* CoCp(CO)2 adsorbed on α-quartz SiO2(0001) with 9.7 geminal silanols per nm², undissociated, 0.70 molecules/nm²: RPBE-D3//r²SCAN+rVV10 (remark: the same calculation in r2SCAN+rVV10 missed its lab check) energy of adsorption, negative when adsorption is favorable -0.45 eV
* CF$_3$COOH(ads) on clean Mo(110), undissociated, 0.89 molecules/nm²: rev-vdW-DF2 (remark: the same calculation in r2SCAN+rVV10 missed its lab check) energy of adsorption, negative when adsorption is favorable -2.10 eV
* AlCl3 adsorbed on a free sheet of graphene, coverage 0.77 per nm², intact: r²SCAN+rVV10 (remark: not checked against measurements; counts from the monomer, though the vapour can be largely dimers) energy of adsorption, negative when adsorption is favorable -0.52 eV
* CoCp(CO)2 adsorbed on Si(100)-(2×1), with one OH and one H on each dimer, and every OH on the same side of the row, undissociated, 0.85 molecules/nm²: RPBE-D3//r²SCAN+rVV10 (remark: not checked against measurements) energy of adsorption, negative when adsorption is favorable -0.56 eV
* CO(ads) on clean Ru(0001), undissociated, 0.99 molecules/nm²: RPA@PBEsol//r²SCAN+rVV10 energy of adsorption, negative when adsorption is favorable -1.52 eV
* RuCp2 adsorbed on fluorinated α-Al2O3(0001), with 15.3 bridging F per nm², undissociated, 0.73 molecules/nm²: rev-vdW-DF2//r²SCAN+rVV10 (remark: not checked against measurements) energy of adsorption, negative when adsorption is favorable -0.35 eV
* MoO2Cl adsorbed on Si-terminated hexagonal MoSi2(10-11): RPBE//rev-vdW-DF2 (remark: the same calculation in rev-vdW-DF2 missed its lab check) E$_{ad}$ (negative = bound) -3.24 eV, formation energy ΔE$_f$ with respect to solid molybdenum and gaseous HCl, H$_2$O and H$_2$ -1.94 eV
* H2 adsorbed on bare NiSi(010), in the setting Pnma, whose b is the shortest axis, coverage 0.89 per nm², intact: r²SCAN+rVV10 (remark: not checked against measurements; the thin slab distorts; the surface is metastable, as it has a lower form) energy of adsorption, negative when adsorption is favorable -0.33 eV